Computed values

the gas-phase dissociative electron attachment e⁻ + ScCl3(NMe3) → ScCl2(NMe3)⁻ + Cl
functional: ωB97M-V//ωB97X-D3(BJ)
remark: not checked against measurements; a ground state's spin is unsure
minimum energy thermochemically required for the reaction at 0 K: 5.21 eV

second transition state in the aqueous cleavage of the Si-P bond of SiH2(OH)-PH2 (a cluster model of phosphorus-doped silicon) by F⁻ with NH4⁺, 3 further explicit waters, etchant at 1 mol/L, its parts already together, associative path; at this point: Si-P breaks
functional: ωB97M-V/SMD//B3LYP-D4
bond order (Wiberg) of the Si–P linkage to the departing fragment: 0.25
intrinsic atomic orbital (IAO) charge on the Si center: 1.35 e
net atomic charge of the leaving P from IAO population analysis: -0.60 e

gallium mononitride, N on the Ga site, charge -2, spin 1, about C1 symmetry, nucleus: N with 1 N at 1.27 Å and 2 Ga at 1.91 to 1.92 Å, 1.27 Å from the atom with the most spin
functional: DFT-HSE06
remark: the state is in doubt; the ground state is unsure
site-projected net spin of p character (PAW sphere): 0.352 electrons

hydroxylated m-HfO2(-111) with 2.3 terminal and 2.3 bridging OH groups per nm², band of the O-H stretch of OH bonded to two Hf (one mode per cell) at the reacting site after the step O-MoF5* + H2O → O-MoF4(OH)* + HF (earlier: MoF6 binds at O-H and loses F as HF), in-plane cell area of 1.3 nm²
functional: DFT-PBEsol
remark: other bonds also changed, which the equation doesn't show; the product may have lower forms
mean bond distance of the stretching bonds: 0.969 Å

polar orthorhombic (Pca21) Hf0.5Zr0.5O2 with La on 6.25% of the cation sites and H on 3.12% of the anion sites, stress-free, one quasi-random Hf15Zr15La2O62H2 cell, single domain, axis 1 the long one and 3 along the polarization as counted from fluorite
functional: DFT-r2SCAN
remark: not checked against measurements
elastic modulus C44: 88 GPa
elastic modulus C55: 80 GPa
elastic modulus C66: 115 GPa

V(001)/P4mm-KNbO3(001)/V(001) junction in short circuit, 16 cation planes thick, ending in NbO2 below and KO above, bcc V strained to fit the film, abrupt single-domain model, polarized away from the top interface, reached by spontaneous reversal from the opposite polarity
functional: PBEsol on r2SCAN+rVV10 geometries
remark: not checked against measurements; the electrode is strained by up to 5.8%; sensitive to the k-mesh; carriers spilled into the film in r2SCAN+rVV10, so barriers and fields reflect a pinned band edge, not the interface
electric field in the film perpendicular to the interfaces (positive in the polarisation direction): 0.5 MV/cm

Si(111) covered by 1 ML H (one per top Si atom), etch step F2(g) → F (on a further Si) + F (on the site's own Si), with the surface's Si-Si (the named bond) and Si-Si parted, and Si-H formed (the first reaction of F2 near the Si-Si back bond of (*Si)2SiF2; once the site has reacted with 1 HF), surface area of 1.15 nm² per cell
functional: HSE06-D3(BJ)//r2SCAN+rVV10
remark: not checked against measurements
ΔE_ads before reaction (negative if bound): -0.04 eV
ΔE_rxn (separated reactants → product): -5.85 eV

a 6-atom Mn cluster on Ti(0001), lowest form found, unreacted with the surface
functional: DFT-PBEsol
remark: the same calculation in r2SCAN+rVV10 missed its lab check; includes a change of the slab's own moment; rests on an intact structure that is metastable against reacting with the surface; the program warned about an electronic state; the slab's magnetism may be an artefact; its magnetic state differs between methods
dissociation energy into adsorbed 4-atom and 2-atom clusters: 0.69 eV
dissociation energy into adsorbed 3-atom and 3-atom clusters: 0.32 eV

amorphous In-Ga oxide (In:Ga = 1:5), O atom (bonded to 2 In and 2 Ga; to 1 In and 2 Ga without the defect; 3.03 Å from the defect) at interstitial H (charge -1; as H on metal; nearest metals Ga at 1.5 Å, In at 2.3 Å, Ga at 2.3 Å, Ga at 3.5 Å and Ga at 3.5 Å)
functional: DFT-r2SCAN
remark: not checked against measurements; a learned potential made the glass; usually not the lowest form at this charge; includes a lasting rearrangement of the glass; without the cell's charged background, about 0.2 eV higher per unit of positive charge; with the core hole its sign may differ
initial-state O 1s binding energy relative to the average for oxygen in the defect-free film: -0.25 eV
initial-state O 1s core-level binding energy shift relative to the same atom in the defect-free structure: 0.16 eV

Ge(111), with one Cl on each top Ge atom, after adsorbing 1.6 Cl per nm², removal of one surface atom as GeCl2(g), 1.25 nm² cell
functional: rev-vdW-DF2//r2SCAN+rVV10
remark: not checked against measurements; a rebuilt layer, which a real surface needn't reach; an upper bound
removal energy of the most easily removed site found, with surface species providing any ligands: 0.84 eV

4H-carborundum [P63mc], Mg incorporated on the Si sublattice neighboring a F interstitial defect, 4H polytype, charge +1, spin 1, on the quasi-cubic site of Si, about Cs symmetry, nucleus: Si with 4 C at 1.85 to 1.95 Å and 1 Mg at 2.58 Å, 1.87 Å from the atom with the most spin, mean of 2 alike
functional: r2SCAN on HSE06 geometries
remark: the isotropic part lacks core polarization
²⁹Si isotropic hf coupling (A_xx + A_yy + A_zz)/3: 12.8 MHz
silicon-29 dipolar hyperfine coupling constant (A∥ − A_iso)/2: -0.55 MHz

single-layer MoS2 nanosheet, one impact of a neutral 5 eV O atom, 0° incidence, targeted 0.1 Å from the highest Mo, straight-line path 1.77 Å from one top-layer S atom and 1.80 Å from another, 0 K slab, z positive into the surface from the host's highest atom
functional: r2SCAN molecular dynamics
remark: the total energy wasn't well conserved; one trajectory, not a mean
total kinetic energy of the slab atoms after 73.6 fs: 2.22 eV
total kinetic energy of the slab atoms after 94.7 fs: 2.01 eV
total kinetic energy of the slab atoms after 220 fs: 4.64 eV
total kinetic energy of the slab atoms after 303 fs: 2.91 eV
total kinetic energy of the slab atoms after 410.3 fs: 2.19 eV
total kinetic energy of the slab atoms after 564.8 fs: 3.49 eV

wurtzite Al0.75Y0.25N(0001) capacitor with Hf(0001) electrodes under short-circuit boundary conditions, film thickness 8 cation layers, ordered zigzag chains of the minor cation, hcp Hf constrained to the film's in-plane lattice, one domain
functional: TASK on r2SCAN+rVV10 geometries
remark: the same calculation in r2SCAN+rVV10 missed its lab check; the electrode is strained by up to 5.0%; an interface reacted; includes any change in the interface's bonding
change in the interfacial barrier E_C − E_F on ferroelectric switching (P away from minus toward the electrode): -0.53 eV

slab of Pca2_1 Hf0.5Zr0.5O2(111) in contact on both sides with the (111) surface of short-circuited rhodium electrodes, 6 cation planes thick, ordered alloy, fcc Rh strained to fit the film, abrupt single-domain model, polarization counted from cubic fluorite, with 1/2 O added and 1/2 H added for each outermost cation at its top interface, polarized away from the top interface, at the interface that the polarization points away from
functional: r2SCAN+rVV10
remark: not checked against measurements
areal density of O-H bonds: 4.4 per nm²
shortest length of O-H bonds: 0.98 Å
mean length of O-H bonds: 0.99 Å

P-3m1 hexagonal La2O3 (0001) film, free-standing, 6 cation layers, 1 substitutional Al on La sites per 53 Å² cell, first cation layer, no adsorbates, 2×2 in-plane supercell, hkl relative to a 3.9 Å × 3.9 Å × 6.1 Å cell
functional: PBEsol on r2SCAN+rVV10 geometries
remark: the same calculation in r2SCAN+rVV10 missed its lab check; includes a lasting rearrangement of the host
E(Al in the given layer) − E(Al at the film center): -0.530 eV per Al

α-cristobalite SiO2(101) surface with 4.9 single silanol groups per nm², band of the Mo-H stretch of MoH bonded to two N and O (one mode per cell) at the reacting site after the step O-Mo(NMe2)3* → O-MoH(NMe2)2* + MeN=CH2 (earlier: Mo(NMe2)4 binds at O-H and loses NMe2 as HNMe2), in-plane cell area of 1.6 nm²
functional: r2SCAN+rVV10
remark: not checked against measurements; the product may have lower forms
infrared band strength per cell for out-of-plane polarisation: 33 km/mol

HCl-assisted H2O2 oxidation of the Si-Si bond of the Si model cluster SiHF2-SiH3 in aqueous solution, extra explicit H2O: 3, etchant: 1 M and preassociated, oxidation: multistep
functional: ωB97M-V/C-PCM//B3LYP-D4
remark: this method missed its lab check; the change with temperature is unreliable
log10 of the pseudo-first-order Eyring rate constant per bond in s⁻¹ at 80 °C and 1 mol/L preassociated etchant: -1.7

nickel disilicide [Fm-3m], Cr hopping between interstitial positions
functional: optB86b-vdW on r2SCAN geometries
remark: not checked against measurements
E_m (3D): 4.55 eV
formation energy of the highest transition state for Cr migration, referenced to bulk Cr: 4.52 eV

tantalum(IV) carbide [Fm-3m], self-supporting film (orientation (100), thickness 0.67 nm), thickness of 3 atomic planes
functional: RPBE on rescaled r2SCAN geometries
remark: not checked against measurements
excess energy with respect to bulk at 0 K: 0.281 eV atom⁻¹
effective surface energy γ_eff at 0 K (excess energy per nominal area): 1.34 J m-2

TaSi2 [P6222], Ga migration by the vacancy mechanism, on Si's site, paired with a vacancy of Si, rich limits set by the pure elements or spontaneous vacancies, ignoring other compounds
functional: RPBE on r2SCAN geometries
remark: the same calculation in r2SCAN missed its lab check; diffusion in real samples may be far faster
E_a for diffusion, equilibrium c_v, Ta-rich: 1.87 eV
E_a for diffusion, equilibrium c_v, Si-rich: 2.53 eV

MoO2I2 + H2O2 → MoO2(OOH)I + HI (gas-phase protonolysis)
functional: transition-state theory with Eckart tunneling on ωB97M-V//ωB97X-D3(BJ)
remark: this method missed its lab check on rates
log10 of the reaction efficiency k/k_coll at 100 °C in the high-pressure limit: -11.6
log10 of the reaction efficiency k/k_coll at 200 °C in the high-pressure limit: -10.4
log10 of the reaction efficiency k/k_coll at 300 °C in the high-pressure limit: -9.6
log10 of the reaction efficiency k/k_coll at 400 °C in the high-pressure limit: -8.9

Al(CH3)3 adsorbed on Mo(321) with a precoverage of 3.0 (CH3)3CN nm⁻², in-plane cell area 1.67 nm²
functional: r2SCAN+rVV10//rev-vdW-DF2
remark: the same calculation in rev-vdW-DF2 missed its lab check on clean surfaces; it may split as it lands; the layer has a lower arrangement that the search missed; the search may have missed a lower arrangement of the layer
ΔE_ads (negative for stable adsorption): -1.49 eV

wet-etch reaction in which HF in water breaks the Si-Si bond of silicon modeled as a Si(OH)3-SiH2F cluster, 3 extra explicit H2O, [etchant] = 1 M, associative pathway
functional: ωB97M-V/C-PCM//B3LYP-D4
remark: this method missed its lab check
G_rel of the product complex (25 °C, reference: infinitely separated reactants): -127.2 kJ mol⁻¹

ordered Hf0.5Zr0.5O2 [Pc], Mg incorporated on the Hf sublattice neighboring Y incorporated on the Hf sublattice, polar orthorhombic phase, alternating Hf/Zr (001) layers, charge state 0, S = 1/2, approximately C1 symmetry
functional: DD-PBE0 on HSE06 geometries
remark: a lower, rearranged state exists
total spin-up minus spin-down population of the Hf atoms: -0.01 electrons
total spin-up minus spin-down population of the Mg atoms: 0.00 electrons
total spin-up minus spin-down population of the O atoms: 1.03 electrons
total spin-up minus spin-down population of the Y atoms: 0.00 electrons
total spin-up minus spin-down population of the Zr atoms: -0.02 electrons

low-density a-InGaZnO4 model with ρ = 4.75 g·cm⁻³, O atom (bonded to 3 In and 1 Ga; 3.82 Å from the defect) at interstitial H (charge +1; as a hydroxyl; nearest metals Ga at 2.4 Å, Zn at 2.6 Å, In at 2.7 Å, Ga at 3.2 Å and Zn at 3.3 Å)
functional: HSE06 on r2SCAN geometries
remark: such values missed their lab check; a learned potential made the glass; includes a lasting rearrangement of the glass
electric quadrupole coupling constant C_Q of the O-17 nucleus: -3.71 MHz

alpha-aluminum(III) oxide, F incorporated on the O sublattice neighboring N incorporated on the O sublattice, charge -1, spin 1/2, about C1 symmetry, nucleus: O with 4 Al at 1.84 to 2.09 Å, 2.09 Å from the atom with the most spin
functional: DFT-HSE06
remark: this charge is never the stable one
site-projected net spin of p character (PAW sphere): 0.017 electrons

CoSi2(111) without adsorbates, its outer trilayer consisting of one Co plane between two Si planes, surface Co atom (bonded to 7 Si, and to Al of the adsorbate; 0.5 Å below the adsorbate-free surface's top heavy atom) beside reacted AlMeCl2 (split into AlCl2 (on Co) and CH3 (on Si)), surface concentration Γ = 0.91 nm⁻²
functional: r2SCAN on r2SCAN+rVV10 geometries
remark: other products may be lower
Bader charge on Co in the ground state: -1.51 e
Co Bader charge (core-hole state, incl. hole charge): -1.12 e

interstitial H near the interface of Si2N2O on Si(001), 1.0 Å into the Si from interface 1, bonded to 1 Si at charge +1, bonded to 1 Si at charge -1
functional: HISS
remark: one site in one model; a metastable level in HSE06; its depth differs with its charge; the same calculation in HSE06 missed its lab check
0/-1 trap level above the silicon valence band edge: 1.21 eV

amorphous In-Zn mixed oxide with a molar In-to-Zn ratio of 5:1, O atom (neighbours In at 1.99 Å (which has 4 O), In at 2.15 Å (5 O), In at 2.21 Å (5 O); 1.94 Å from the defect) at an O vacancy (charge +2; the missing O was bonded to 3 In; nearest metals In at 1.9 Å, In at 2.0 Å, In at 2.2 Å, In at 3.7 Å and In at 3.9 Å), 1 eV line broadening, absolute energy scale set by the measured peak of ZnO
functional: LAK with a full core hole on r2SCAN geometries
remark: such values missed their lab check; a learned potential made the glass
O K-edge absorption onset at a cross section of 0.25 Mb: 530.46 eV
normalized first moment of the O K-edge XAS spectrum over 528–548 eV: 537.90 eV
position of the 1st of 3 absorption peaks at the O K edge: 532.1 eV
absorption peak position E_peak at the O K edge (peak 2 of 3): 535.7 eV
position of the 3rd of 3 oxygen K-edge X-ray absorption peaks: 540.3 eV

amorphous InGaZnO_x (In/Ga/Zn molar ratio 2/1/2), O atom (bonded to 1 Ga and 2 Zn; to 1 In, 1 Ga and 2 Zn without the defect; 3.36 Å from the defect) at an O vacancy with one H 2.1 Å away (charge -1; as H on metal; the missing O was bonded to 3 In and 1 Zn; the metals nearest to the vacant site are Zn at 1.7 Å, In at 1.7 Å, In at 2.1 Å, In at 2.6 Å and Zn at 3.6 Å)
functional: DFT-r2SCAN
remark: not checked against measurements; a learned potential made the glass; it may ionize in a larger cell; metals trap two of the electrons, and in HSE06 such forms are almost never as stable as charge +1; without the cell's charged background, about 0.2 eV higher per unit of positive charge; with the core hole its sign may differ
initial-state O 1s binding energy relative to the average for oxygen in the defect-free film: 0.14 eV
initial-state O 1s core-level binding energy shift relative to the same atom in the defect-free structure: -0.29 eV

hafnium(IV) carbide [Fm-3m], Sb solute, rich limits from the elemental reference phases or the onset of spontaneous vacancy formation, neglecting secondary compound phases
functional: RPBE on r2SCAN geometries
remark: the same calculation in r2SCAN missed its lab check
equilibrium activation energy for diffusion by the C vacancy mechanism, relative to its most stable site (Hf-rich limit): 3.43 eV
activation energy for C-vacancy-mediated diffusion at equilibrium under C-rich conditions, referenced to the most stable site: 5.88 eV

bare Si0.5Ge0.5(100), with buckled dimers (p(2×2)), etch step (*Ge)(*GeF)(*Si)SiF → (*Ge)(*Si)SiF2 + *Ge (F moving from its neighbour; once the site has reacted with 1 F2), 1.22 nm² cell
functional: HSE06-D3(BJ)//r2SCAN+rVV10
remark: not checked against measurements; one random arrangement of the alloy
reaction energy: 0.13 eV